Simulation summary

crystal; space group; system; method; remark; result
α-quartz SiO₂(0001) slab at a geminal hydroxyl coverage of 9.7 OH/nm²; -; "etch step (*O)SiF3 + PF5(g) → *OPF4 + SiF4(g) (PF5 breaking the last Si-O back bond; once the site has reacted with 1 HF), cell area 1.44 nm²"; r2SCAN+rVV10; "not checked against measurements; includes a rearrangement after desorption; other bonds change too"; E_des of the gaseous product -1.73 eV
non-crystalline Si₄O₅N₂; -; one HCl molecule, single-cell bottleneck in a ring containing 7 silicon, 1 nitrogen and 6 oxygen atoms, center-to-nearest-atom distance 2.02 Å in the pristine glass, closest approach 2.05 Å between H and O; r2SCAN+rVV10; "a learned potential made the glass; for the intact gas, which may also react with the glass"; "hop length d over the migration barrier 7.2 Å; net displacement of the most displaced host atom in the barrier-crossing event 0.3 Å; saddle-point energy of that single hop relative to its higher-energy endpoint (lower-precision settings) 2.60 eV; single-hop migration barrier from the deeper site (coarser settings) 2.96 eV"
amorphous Si₃N₄ film surface with NH₂ and NH site densities of 4.3 and 4.3 nm⁻², respectively; -; "reaction AcOH → OAc* + H* (by O-H scission, opening one of the surface's Si-N bonds; AcOH = acetic acid), surface cell area 1.16 nm²"; HSE06-D3(BJ)//r2SCAN+rVV10; "not checked against measurements; its edge-sharing tetrahedra may be unusually reactive; one patch of a glass that a learned potential made; the slab has a lower form"; ΔE_rxn (separated reactants → adsorbed products) -1.16 eV
the reaction Si2Cl6* → SiCl2SiCl3* + Cl* on Si-terminated IrSi(011) (axes b < a < c); -; -; harmonic transition-state theory on RPBE//rev-vdW-DF2; -; "log10 kb (s⁻¹ per site, unit coverages) at 300 °C -7.6; log10 of the reactive uptake coefficient per gas-surface collision at T = 300 °C -18.2"
reaction 2 Rh(s) + SiH4(g) → Rh2Si(s) + 2 H2(g); -; -; RPBE//rev-vdW-DF2; not checked against measurements; "ΔE_rxn (electronic) -2.12 eV; thermodynamic driving force as ΔG of reaction at 200 °C, each gas at 1 bar -2.65 eV; thermodynamic driving force as ΔG of reaction at 300 °C, each gas at 1 bar -2.75 eV; thermodynamic driving force as ΔG of reaction at 400 °C, each gas at 1 bar -2.85 eV"
Al₃Sc; Pm-3m; Hf_Sc at the (111) CTB; RPBE on r2SCAN geometries; "not checked against measurements; the reference site may not be converged"; "ΔE_seg (site adjacent to the fault plane, nearest position, negative = segregation favored) 0.053 eV; E_seg at the most stable site near the fault, negative for binding 0.040 eV"
clean (110) surface of tungsten; -; bis(2,4-dimethylpentadienyl)ruthenium adsorbed, 1.13 nm² periodic slab, gas held at 10 Pa; transition-state theory on r2SCAN+rVV10; "crowded by its periodic images; the adsorbed molecule has a nearly broken bond"; lg θeq for molecular adsorption at 250 °C, with no reactions considered 0.0
Si–Si bond cleavage by water in the Si cluster model Si(OH)F₂-SiH₃ in the aqueous phase; -; pure water, 3 explicit water molecules added, via the associative pathway; ωB97M-V/SMD//B3LYP-D4; this method missed its lab check; "electronic energy change on forming the reactant complex from the isolated reactants -30.2 kJ/mol; electronic energy ΔE of transition state 1 (2 hydrogen transfers and Si–O bond formation) referenced to the free reactants 3.8 kJ/mol; electronic energy of the adduct intermediate relative to the separated reactants -29.6 kJ/mol; electronic energy of the second transition state relative to the separated reactants (Si-Si breaks and 3 H transfers) 48.8 kJ/mol; electronic energy of the exit-channel complex relative to the separated-reactant asymptote -142.6 kJ/mol"